Q: What does ωB97M-V/SMD//B3LYP-D4 give for the aqueous cleavage of the Si-Cl bond of Si(OSiH3)3-Cl (a cluster model of SiO2 with leftover Cl) by water (microsolvated by 3 additional waters, in pure water, direct adduct-free channel) (remark: this method missed its lab check)?
A: The relative electronic energy of the pre-reactive complex (separated reactants set to zero) is -31.8 kJ mol⁻¹, the electronic energy of the transition state relative to the separated reactants (Si-O forms, Si-Cl breaks and 2 H transfers) is -9.5 kJ/mol and the electronic energy of the exit-channel complex relative to the separated-reactant asymptote is -73.5 kJ mol⁻¹.

Task: estimate the ωB97M-V/SMD//B3LYP-D4 result for cleavage of the Si–C bond in Si(OSiH$_{3}$)(OH)$_{2}$-CH$_{3}$, a molecular model of low-k organosilicate glass, by the F⁻ ion in water (3 additional explicit H₂O, etchant at 1 mol L⁻¹, associative reaction path) (remark: this method missed its lab check).
Answer: relative electronic energy of the pre-reactive complex (separated reactants set to zero) -60.6 kJ mol⁻¹, electronic energy of the first saddle point (Si–F bond formation) measured from the separated reactants -22.9 kJ mol⁻¹, electronic energy of the adduct intermediate relative to the separated reactants -39.4 kJ mol⁻¹, E$_{elec}$(TS2, Si–C breaking and H transfer) − E$_{elec}$(separated reactants) 102.2 kJ mol⁻¹ and electronic energy of the exit-channel complex relative to the separated-reactant asymptote -124.4 kJ mol⁻¹

Q: What does ωB97M-V/SMD//B3LYP-D4 give for the aqueous cleavage of the Al-N bond of Al(OH)2(H2O)-NHAl(OH)2(H2O) (a cluster model of AlN) by H2O2 (keeping its O-O bond) (3 additional explicit water molecules, 1 M etchant, pathway in which the metal first binds the incoming group) (remark: this method missed its lab check; includes the metal's uptake of water; the metal may hold too few waters; forms with a further bridge, which can be much lower, were left out)?
A: The relative electronic energy of the pre-reactive complex (separated reactants set to zero) is -79.5 kJ mol⁻¹, the electronic energy of the first saddle point (Al–O bond formation) measured from the separated reactants is -60.0 kJ mol⁻¹, the electronic energy of intermediate I1 (bond retained, non-aqua ligand newly attached to the metal) measured from the separated-reactant limit is -74.6 kJ mol⁻¹, the electronic energy ΔE of the second TS (transfer of 2 H) measured from the separated reactants is -54.2 kJ mol⁻¹, the electronic energy of the second intermediate (bond intact, new non-water ligand on the metal) relative to separated reactants is -73.0 kJ mol⁻¹ and the relative electronic energy of TS3 (Al–N scission with H transfer, separated reactants = 0) is -13.7 kJ mol⁻¹.

Task: estimate the ωB97M-V/SMD//B3LYP-D4 result for the aqueous cleavage of the Ga-O bond of [Ga(OH)3-OSi(OH)3]⁻ (a cluster model of a silicate of Ga) by H3PO4 (3 further explicit waters, etchant at 1 mol/L, a path on which the metal first binds the new group) (remark: this method missed its lab check; includes the metal's uptake of water; the metal may hold too few waters; forms with a further bridge, which can be much lower, were left out).
Answer: relative electronic energy of the pre-reactive complex (separated reactants set to zero) -108.1 kJ mol⁻¹, electronic energy of the first saddle point (Ga–O bond formation) measured from the separated reactants -85.1 kJ mol⁻¹, electronic energy of intermediate I1 (bond retained, non-aqua ligand newly attached to the metal) measured from the separated-reactant limit -121.7 kJ mol⁻¹, electronic energy of the second saddle point (H transfer) relative to the separated-reactant asymptote -82.6 kJ mol⁻¹, electronic energy of the second intermediate (bond intact, new non-water ligand on the metal) relative to separated reactants -101.5 kJ mol⁻¹ and electronic energy of the exit-channel complex relative to the separated-reactant asymptote -102.0 kJ mol⁻¹

Task: estimate the ωB97M-V/SMD//B3LYP-D4 result for Si-N acid hydrolysis of Si(OSiH$_{3}$)$_{3}$-NHSiH$_{3}$ (SiON cluster model) by H$_{3}$O⁺(aq) (3 additional explicit H₂O, etchant at 1 mol L⁻¹, associative reaction path) (remark: this method missed its lab check).
Answer: relative electronic energy of the pre-reactive complex (separated reactants set to zero) -34.3 kJ mol⁻¹, electronic energy of the first saddle point (Si–O bond formation) measured from the separated reactants -25.4 kJ mol⁻¹, electronic energy of the adduct intermediate relative to the separated reactants -42.8 kJ mol⁻¹, E$_{elec}$(TS2, Si–N breaking and H transfer) − E$_{elec}$(separated reactants) -20.3 kJ mol⁻¹ and electronic energy of the exit-channel complex relative to the separated-reactant asymptote -92.9 kJ mol⁻¹

Q: What does ωB97M-V/SMD//B3LYP-D4 give for F⁻ attack on GeF$_{3}$-H in water with cleavage of the Ge–H bond (3 additional explicit H₂O, etchant at 1 mol L⁻¹, associative reaction path) (remark: this method missed its lab check)?
A: The relative electronic energy of the pre-reactive complex (separated reactants set to zero) is -12.9 kJ mol⁻¹, the electronic energy of the adduct intermediate relative to the separated reactants is -84.8 kJ mol⁻¹, the electronic energy of the second transition state relative to the separated reactants (Ge-F forms, Ge-H breaks and 3 H transfers) is 2.0 kJ/mol and the electronic energy of the exit-channel complex relative to the separated-reactant asymptote is -110.3 kJ mol⁻¹.

Q: What does ωB97M-V/SMD//B3LYP-D4 give for the aqueous oxidation of the Ge-Ge bond of GeH2(GeH3)-GeH3 (a cluster model of germanium) by H2O2 with HCl (concerted oxidation pathway, 3 extra explicit waters, 1 mol L⁻¹ pre-associated etchant) (remark: this method missed its lab check)?
A: The relative electronic energy of the pre-reactive complex (separated reactants set to zero) is -23.5 kJ mol⁻¹ and the electronic energy of the exit-channel complex relative to the separated-reactant asymptote is -390.4 kJ mol⁻¹.

Q: What does ωB97M-V/SMD//B3LYP-D4 give for the aqueous cleavage of the Si-H bond of Si(OSiH3)3-H (a cluster model of silicon's native oxide) by water (helped by NH3) (3 additional explicit H₂O, etchant at 1 mol L⁻¹, associative reaction path) (remark: this method missed its lab check)?
A: The relative electronic energy of the pre-reactive complex (separated reactants set to zero) is -28.6 kJ mol⁻¹, the electronic energy of TS1 (Si–O bond formation and H transfer) relative to the separated reactants is -7.7 kJ mol⁻¹, the electronic energy of the adduct intermediate relative to the separated reactants is -46.7 kJ mol⁻¹, the ΔE‡_elec (separated reactants → TS2, Si–H bond rupture with H transfer) is 15.4 kJ mol⁻¹ and the electronic energy of the exit-channel complex relative to the separated-reactant asymptote is -109.8 kJ mol⁻¹.

Task: estimate the ωB97M-V/SMD//B3LYP-D4 result for Si–O bond cleavage by H$_{3}$PO$_{4}$ in the low-k organosilicate cluster model Si(CH$_{3}$)$_{2}$(OH)-OH in aqueous solution (direct mechanism with no adduct intermediate, 3 additional explicit waters, etchant concentration 1 mol/L) (remark: this method missed its lab check).
Answer: relative electronic energy of the pre-reactive complex (separated reactants set to zero) -47.9 kJ mol⁻¹, electronic energy of the transition state relative to the separated reactants (Si-O forms, Si-O breaks and 2 H transfers) 22.4 kJ/mol and electronic energy of the exit-channel complex relative to the separated-reactant asymptote -60.5 kJ mol⁻¹

Q: What does ωB97M-V/SMD//B3LYP-D4 give for the aqueous Ge(SiH$_{3}$)(OH)$_{2}$-SiH$_{3}$ + HF$_{2}$⁻ reaction (Ge–Si cleavage, SiGe cluster model) (no further explicit waters, etchant at 1 mol/L, associative path) (remark: this method missed its lab check; with so few waters the separated reactants lie too high, so the etchant seems too reactive)?
A: The relative electronic energy of the pre-reactive complex (separated reactants set to zero) is -40.6 kJ mol⁻¹, the electronic energy of the first saddle point (Ge–F bond formation) measured from the separated reactants is 1.5 kJ mol⁻¹, the relative electronic energy of the first intermediate (adduct, separated reactants = 0) is -22.2 kJ mol⁻¹, the electronic energy of the second saddle point (Ge-Si breaking) relative to the separated-reactant asymptote is 78.8 kJ mol⁻¹, the electronic energy of the post-cleavage intermediate Int2 (new ligand on the central atom) relative to the separated-reactant asymptote is 75.9 kJ mol⁻¹ and the E(TS3) − E(separated reactants) for the step with 2 H transfers is 83.8 kJ mol⁻¹.

Q: What does ωB97M-V/SMD//B3LYP-D4 give for wet-chemical scission of the gallium silicate model compound Ga(OH)$_{2}$(H$_{2}$O)–OSi(OH)$_{3}$ at its Ga–O linkage by HF combined with H$_{3}$O⁺ in aqueous medium (via initial addition of the incoming ligand to the metal, 1 M etchant as a preformed complex, 3 added explicit waters) (remark: this method missed its lab check; includes the metal's uptake of water; the metal may hold too few waters; forms with a further bridge, which can be much lower, were left out)?
A: The relative electronic energy of the pre-reactive complex (separated reactants set to zero) is -97.3 kJ mol⁻¹, the electronic energy of TS1 (Ga–F bond formation and H transfer) relative to the separated reactants is -91.5 kJ mol⁻¹, the electronic energy of intermediate I1 (bond retained, non-aqua ligand newly attached to the metal) measured from the separated-reactant limit is -152.1 kJ mol⁻¹, the electronic energy of the second saddle point (H transfer) relative to the separated-reactant asymptote is -99.8 kJ mol⁻¹, the electronic energy of the second intermediate (bond intact, new non-water ligand on the metal) relative to separated reactants is -108.6 kJ mol⁻¹ and the ΔE$_{el}$ of the Ga–O bond-breaking transition state TS3 vs. separated reactants is -100.4 kJ mol⁻¹.

Task: estimate the ωB97M-V/SMD//B3LYP-D4 result for Ti-N bond breaking by aqueous NH$_{3}$ etchant on surface-oxidized Ti nitride (surface cluster model Ti(OH)$_{3}$-NHTi(OH)$_{3}$) (3 additional explicit water molecules, 1 M etchant, pathway in which the metal first binds the incoming group) (remark: this method missed its lab check; includes the metal's uptake of water; the metal may hold too few waters; forms with a further bridge, which can be much lower, were left out).
Answer: relative electronic energy of the pre-reactive complex (separated reactants set to zero) -117.8 kJ mol⁻¹, electronic energy of the first saddle point (Ti–N bond formation) measured from the separated reactants -50.9 kJ mol⁻¹, electronic energy, with respect to the isolated reactants, of the intermediate with the bond unbroken and a new group other than H2O bound to the metal centre -99.3 kJ mol⁻¹, electronic energy of the second saddle point (Ti-N breaking) relative to the separated-reactant asymptote -78.1 kJ mol⁻¹ and electronic energy of the exit-channel complex relative to the separated-reactant asymptote -138.4 kJ mol⁻¹